Calculated properties

Formula; Symmetry; System; Functional; Remark; Result
rhombohedral Pt2Cu3Ga2; R3m, No. 160; uniaxially strained by +3% along [0001]; r²SCAN; -; "electronic density of states near the Fermi level (within about 0.2 eV) 0.387 states/eV per atom; energy difference ΔE with respect to the unstrained lattice 7.334 meV/atom; stress along the uniaxial loading direction (positive for tension) 5.545 GPa"
infinite-layer nickelate GdNiO2; -; at 4 GPa; r²SCAN; -; "electronic density of states near the Fermi level (within about 0.2 eV) 0.120 states/eV per atom; spin polarization near the Fermi level 70.33 %; max. atomic spin moment m_s 6.761 Bohr magnetons"
hexagonal AlB2; P6/mmm, No. 191; uniaxially strained by +1% along [11-20]; HSE12s; -; "electronic density of states near the Fermi level (within about 0.2 eV) 0.107 states/eV per atom; energy difference ΔE with respect to the unstrained lattice 1.488 meV/atom; stress along the uniaxial loading direction (positive for tension) 5.807 GPa"
Gd2BiO2; I4/mmm; -2% biaxial strain in the (001) plane; PBEsol; -; "electronic density of states near the Fermi level (within about 0.2 eV) 0.135 states/eV per atom; spin polarization near the Fermi level -11.96 %; max. atomic spin moment m_s 6.823 Bohr magnetons; energy difference ΔE with respect to the unstrained lattice 9.108 meV/atom; mean in-plane stress σ_∥ (positive = tensile) -3.712 GPa"
tetragonal YFeSn; P4/nmm, No. 129; constrained to the YFeGe lattice; MS0; doubtful: the cells may be in different spin or electronic states, so their differences needn't come from the stated change; electronic density of states near the Fermi level (within about 0.2 eV) 0.611 states/eV per atom
trigonal Sn3S3Se2Te; P3m1, No. 156; ε_biax = +1.6% in the (0001) plane, all other strains zero; r²SCAN+rVV10; doubtful: the average over energy may be far from the value at the Fermi level itself, and can even change the other way; electronic density of states near the Fermi level (within about 0.2 eV) 0.132 states/eV per atom
BaIrGa2; P63/mmc; -; LDA; -; electronic density of states near the Fermi level (within about 0.2 eV) 0.770 states/eV per atom
hexagonal Hf3Ti3CoSeS; P-6, No. 174; +0.8% (0001) biaxial strain; r²SCAN+SOC; -; "electronic density of states near the Fermi level (within about 0.2 eV) 0.555 states/eV per atom; energy difference ΔE with respect to the unstrained lattice 1.976 meV/atom; mean in-plane stress σ_∥ (positive = tensile) 1.866 GPa"
cubic LiAl2; Fm-3m, No. 225; -; r²SCAN; -; "electronic density of states near the Fermi level (within about 0.2 eV) 0.342 states/eV per atom; average band velocity magnitude at E_F 11.70 10⁵ m/s"
hexagonal Mn5Ru; P-62m, No. 189; -; PBEsol; -; electronic density of states near the Fermi level (within about 0.2 eV) 1.232 states/eV per atom
rhombohedral AuSbO2; R-3m, No. 166; -; r²SCAN+D3(BJ); -; "electronic density of states near the Fermi level (within about 0.2 eV) 0.954 states/eV per atom; average band velocity magnitude at E_F 3.177 10⁵ m/s"
Sn3SeS3Te2; P3m1; -; LDA; -; electronic density of states near the Fermi level (within about 0.2 eV) 0.278 states/eV per atom
tetragonal W6PtAl; P4/mmm, No. 123; constrained to the W6PtNi lattice; mTASK; -; electronic density of states near the Fermi level (within about 0.2 eV) 0.497 states/eV per atom
tetragonal TaRuCo2; I4/mmm, No. 139; -; mBEEF; -; "electronic density of states near the Fermi level (within about 0.2 eV) 0.688 states/eV per atom; average band velocity magnitude at E_F 3.407 10⁵ m/s"
orthorhombic Ni2AgSn; Ama2, No. 40; at 6 GPa; PBEsol; -; electronic density of states near the Fermi level (within about 0.2 eV) 0.609 states/eV per atom
trigonal Zr2N2Te; P-3m1, No. 164; -; r²SCAN; -; "electronic density of states near the Fermi level (within about 0.2 eV) 0.109 states/eV per atom; energy difference ΔE with respect to the P63/mmc phase 5.64 meV/atom"
orthorhombic Mn5In; Cmmm, No. 65; uniaxial ε_[010] = +2%, ε_⊥ = 0; PBEsol; -; "electronic density of states near the Fermi level (within about 0.2 eV) 0.992 states/eV per atom; spin polarization near the Fermi level 0.05 %; max. atomic spin moment m_s 3.176 Bohr magnetons; energy difference ΔE with respect to the unstrained lattice 3.437 meV/atom; stress along the uniaxial loading direction (positive for tension) 4.493 GPa"
monoclinic Mn2Al3Ga3; P2/m, No. 10; -; LDA; -; "electronic density of states near the Fermi level (within about 0.2 eV) 0.494 states/eV per atom; spin polarization near the Fermi level -12.91 %; max. atomic spin moment m_s 1.652 Bohr magnetons"
Cd3PbTe4; Pm-3m; -; PBEsol; -; "electronic density of states near the Fermi level (within about 0.2 eV) 0.267 states/eV per atom; Voigt–Reuss–Hill shear modulus 24.34 GPa; polycrystalline Young's modulus (Hill) 63.34 GPa; C11 103.1 GPa; C12 28.18 GPa; C44 18.11 GPa"
trigonal Pt2ZnGa2; P-3m1, No. 164; -; rev-vdW-DF2; -; electronic density of states near the Fermi level (within about 0.2 eV) 0.300 states/eV per atom
CrB-type VB; -; uniaxial ε_[010] = -4.5%, ε_⊥ = 0; PBEsol; -; "electronic density of states near the Fermi level (within about 0.2 eV) 0.279 states/eV per atom; average band velocity magnitude at E_F 3.879 10⁵ m/s; energy difference ΔE with respect to the unstrained lattice 43.10 meV/atom; stress along the uniaxial loading direction (positive for tension) -36.36 GPa"
Ca2ReRh3; R-3m; -; r²SCAN; -; electronic density of states near the Fermi level (within about 0.2 eV) 0.477 states/eV per atom
orthorhombic Hf3InP; Cmcm, No. 63; uniaxially strained by +1.6% along [010]; PBEsol; -; "electronic density of states near the Fermi level (within about 0.2 eV) 0.701 states/eV per atom; energy difference ΔE with respect to the unstrained lattice 1.038 meV/atom; stress along the uniaxial loading direction (positive for tension) 1.159 GPa"
cubic NbNi2; Fd-3m, No. 227; -; r²SCAN; -; "electronic density of states near the Fermi level (within about 0.2 eV) 1.661 states/eV per atom; Voigt–Reuss–Hill shear modulus 93.34 GPa; polycrystalline Young's modulus (Hill) 246.2 GPa; C11 323.6 GPa; C12 178.4 GPa; C44 110.4 GPa"